DFT results

- aqueous cleavage of the B-N bond of B(NH2)(OH)-NHB(NH2)2 (a cluster model of boron nitride) by OH⁻, microsolvated by 3 extra waters, 1 mol/L etchant, associative route: r2SCAN-D4/SMD//B3LYP-D4 (remark: this method missed its lab check) Gibbs energy of activation at 25 °C taken as the largest increase from the reactants or any preceding minimum 78.5 kJ mol⁻¹, log₁₀(k_TST/s⁻¹) per bond (25 °C, [etchant] = 1 M) -1.0
- interstitial hydrogen near the interface between amorphous HfO2 and the underlying amorphous InGaZn4O7, within amorphous InGaZn4O7, 3.4 Å off interface 1, attached to 1 O in charge state q = +1, to 2 Zn in charge state q = -1: HSE06 (remark: one site in one model; one charge is only metastable; the glass itself may hold the carrier; this method missed its lab check) E(+1/-1) − EV, with EV of amorphous InGaZn4O7 3.40 eV, trap level (+1/-1) below EC of a-InGaZn4O7 -0.93 eV, E(+1/-1) − EV, with EV of amorphous HfO2 3.10 eV, trap level (+1/-1) below EC of a-HfO2 2.45 eV
- amorphous SiO2 with 4.1 OH per nm², gain peak (mostly the bend of OH bonded to Si) in the infrared difference spectrum (after less before, reacting groups only, field normal to the surface, 20 cm-1 line width) of the step O-H* + Si(nPr)(OMe)3 → O-Si(nPr)(OMe)2* + MeOH, 1.5 nm² cell: r2SCAN+rVV10 (remark: such values missed their lab check in r2SCAN+rVV10; one small patch, and a learned potential made the glass; the product may have lower forms) harmonic frequency 1064 cm^-1
- isolated H⁰–Cd⁰ atom pair, state: lowest found, energy reference: free atoms: scalar-relativistic CCSD(T) (remark: not checked against measurements) V(r = 1.2 Å) 2.417 eV, V(r = 1.3 Å) 1.007 eV, V(r = 1.4 Å) 0.135 eV, V(r = 1.5 Å) -0.374 eV
- non-crystalline Al2O3 carrying 7.2 fluorine atoms per nm² of surface, Cl atom (bonded to Si) of intact adsorbed SiH2Cl2, surface coverage 0.90 nm⁻²: PBEsol ΔSCF on r2SCAN+rVV10 geometries (remark: not checked against measurements; one small patch, and a learned potential made the glass; the surface is metastable, as it has a lower form) ΔBE(Cl 2p3/2) vs. Cl bonded to Si in SiH2Cl2(g) 0.06 eV
- V_O in a-In-Ga-Zn-O (In:Ga:Zn = 1:2:1), 171-atom model no. 7, EF = E_CBM, chemical potential from ½O2: HSE06 (relaxed in HSE06) (remark: a learned potential made the glass; not checked against measurements) E_form,min + E_mig (long-range), charge +2 4.13 eV
- isolated slab with 6 metal-atom layers built from bulk ferroelectric Pca21 Hf0.5Zr0.5O2 in the (100) orientation, P along c, Hf and Zr ordered on alternate planes, F substituted for 1 O per 26 Å² on each face, 2 F per O removed: one-shot HSE06 on r2SCAN+rVV10 orbitals and geometries (remark: this method missed its lab check; the k-mesh can miss a band edge) IP (bulk VBM, P⁺ surface) 8.87 eV, ionization energy (IE) from the bulk VBM at the face with negative polarization charge 9.07 eV
- substrate-free film of 6 cation layers cut parallel to (0001) from a wurtzite-type GaN crystal (P63mc), 2×2 slab, F⁻ on the positive side and H⁺ on the negative side, each at a coverage of 3 per 35 Å²: r2SCAN+rVV10 (remark: not checked against measurements; sensitive to the arrangement of H) vacuum level step across the film (positive-polarization side minus negative-polarization side) 3.37 eV